Simulation summary

PET-OMAD-S (machine-learned potential) gives Zr3Ge3N8 (R-3m) (remark: without LO-TO splitting) a highest optical phonon frequency at Γ of 771 cm-1.

PET-OMAD-S (machine-learned potential) gives Ge3Si3N8 (R3) (+1.5% uniaxial strain along [0001]) an atomic volume of 11 Å³ per atom.